Ra2LaMoO6 [No. 139] was studied in r²SCAN, where its electronic DOS in a window of about ±0.4 eV centered on the Fermi energy equals 0.424 states/eV per atom.

Neutral B_i in LaPtAs [No. 194] (24-atom cell) was studied in optB88-vdW, where its electronic DOS in a window of about ±0.4 eV centered on the Fermi energy equals 0.356 states/eV per atom.

Within vdW-DF-cx, neutral V_Hf in ScHfN [No. 156] (27-atom cell) is found to have an electronic DOS in a window of about ±0.4 eV centered on the Fermi energy of 0.752 states/eV per atom.

Within HSE12s, neutral Au_La in La2Pd3AuSb4 [No. 115] (30-atom cell) is found to have an electronic DOS in a window of about ±0.4 eV centered on the Fermi energy of 0.298 states/eV per atom.

Within r2SCAN+rVV10, Pt2NiGe4 [No. 166] is found to have an electronic DOS in a window of about ±0.4 eV centered on the Fermi energy of 0.346 states/eV per atom.

Within PBEsol, Ni_Pd in BaPd2Al9 [No. 191] (1 in 4) is found to have an electronic DOS in a window of about ±0.4 eV centered on the Fermi energy of 0.351 states/eV per atom.

Within r2SCAN+SOC, NbPt6In [No. 123] is found to have an electronic DOS in a window of about ±0.4 eV centered on the Fermi energy of 0.348 states/eV per atom.

Within AM05, Y2Rh2In [No. 12] is found to have an electronic DOS in a window of about ±0.4 eV centered on the Fermi energy of 0.649 states/eV per atom.

Within HISS, neutral V_Ga (site 1 of 3) in Ga3NAsSb [No. 8] (36-atom cell) is found to have an electronic DOS in a window of about ±0.4 eV centered on the Fermi energy of 0.122 states/eV per atom.

Y2Mo2O7 [No. 227] was studied in vdW-DF-C09, where its electronic DOS in a window of about ±0.4 eV centered on the Fermi energy equals 0.769 states/eV per atom and its largest on-site spin moment equals 0.003 μB.

Within mBEEF, Y2Sc3 [No. 139] is found to have an electronic DOS in a window of about ±0.4 eV centered on the Fermi energy of 1.672 states/eV per atom.

Within r2SCAN+SOC, neutral V_Mg (11-fold site) in BaMg6Zn4 [No. 187] (33-atom cell) is found to have an electronic DOS in a window of about ±0.4 eV centered on the Fermi energy of 0.422 states/eV per atom.

V substituting for Pt in 1T-PtSe2 [P-3m1] (1 in 9) was studied in r²SCAN, where its electronic DOS in a window of about ±0.4 eV centered on the Fermi energy equals 0.230 states/eV per atom, its spin polarization around the Fermi energy equals 33.25 %, its M_tot per cell equals 1.897 μB and its largest on-site spin moment equals 1.797 μB.

Within SOGGA, Ta5Ru6Ni [No. 71] is found to have an electronic DOS in a window of about ±0.4 eV centered on the Fermi energy of 0.685 states/eV per atom.

Within optB88-vdW, MgSc4Ir2Cu [No. 166] is found to have an electronic DOS in a window of about ±0.4 eV centered on the Fermi energy of 0.671 states/eV per atom.

Within r2SCAN+D4, neutral V_O in La4Cu2O [No. 139] (35-atom cell) is found to have an electronic DOS in a window of about ±0.4 eV centered on the Fermi energy of 0.846 states/eV per atom.

Pd2In3 [No. 164] was studied in WC, where its electronic DOS in a window of about ±0.4 eV centered on the Fermi energy equals 0.292 states/eV per atom.

CaAgAl6 [P4/mmm] was studied in HSE06, where its electronic DOS in a window of about ±0.4 eV centered on the Fermi energy equals 0.209 states/eV per atom.

Neutral S_i in Ti3InS6 [No. 164] (30-atom cell) was studied in HSE06 (remark: doubtful: the cells may differ in a second way, such as a distortion that only some of them made, so their differences needn't come from the stated change), where its electronic DOS in a window of about ±0.4 eV centered on the Fermi energy equals 0.257 states/eV per atom.

In3Au2SbP4 [No. 8] was studied in TM, where its electronic DOS in a window of about ±0.4 eV centered on the Fermi energy equals 0.458 states/eV per atom.

Within MS0, SrLa3Au4 [P4/mmm] is found to have an electronic DOS in a window of about ±0.4 eV centered on the Fermi energy of 0.707 states/eV per atom.

Within r2SCAN+D3(BJ), Sn_Se (site 2 of 2) in 4H(b)-tantalum diselenide (1 in 24) is found to have an electronic DOS in a window of about ±0.4 eV centered on the Fermi energy of 0.510 states/eV per atom.

Mg_Ir (site 1 of 2) in TaIr [No. 51] (1 in 12) was studied in r²SCAN, where its electronic DOS in a window of about ±0.4 eV centered on the Fermi energy equals 0.743 states/eV per atom.

Within PBEsol, Ti2W3C2N3 [No. 156] is found to have an electronic DOS in a window of about ±0.4 eV centered on the Fermi energy of 0.414 states/eV per atom, a spin polarization around the Fermi energy of -0.09 % and a largest on-site spin moment of 0.114 μB.

CuNi2In [No. 63] was studied in TPSS, where its electronic DOS in a window of about ±0.4 eV centered on the Fermi energy equals 0.561 states/eV per atom.

Neutral V_Mo (site 1 of 3) in Mo7Cr [No. 166] (32-atom cell) was studied in r²SCAN, where its electronic DOS in a window of about ±0.4 eV centered on the Fermi energy equals 0.644 states/eV per atom.

Neutral V_Te (site 4 of 4) in In5GaTe4Se2 [No. 156] (36-atom cell) was studied in PBEsol, where its electronic DOS in a window of about ±0.4 eV centered on the Fermi energy equals 0.375 states/eV per atom.

Neutral O_i in NbCrPt6 [No. 123] (32-atom cell) was studied in HSE06, where its electronic DOS in a window of about ±0.4 eV centered on the Fermi energy equals 0.391 states/eV per atom, its spin polarization around the Fermi energy equals 18.79 %, its M_tot per cell equals 14.74 μB and its largest on-site spin moment equals 3.613 μB.

Zr_Ti (11-fold site) in Ti2Si3 [No. 69] (1 in 12) was studied in r²SCAN, where its electronic DOS in a window of about ±0.4 eV centered on the Fermi energy equals 0.320 states/eV per atom.

Within r2SCAN+D3(BJ)-ATM, neutral Nb_Te in Nb2Te [No. 129] (24-atom cell) is found to have an electronic DOS in a window of about ±0.4 eV centered on the Fermi energy of 0.633 states/eV per atom.

rock-salt niobium(IV) carbide was studied in SCAN, where its electronic DOS in a window of about ±0.4 eV centered on the Fermi energy equals 0.353 states/eV per atom.

Within PBEsol, Ge_Al in AlSi2O6 [No. 21] (1 in 4) is found to have an electronic DOS in a window of about ±0.4 eV centered on the Fermi energy of 0.564 states/eV per atom.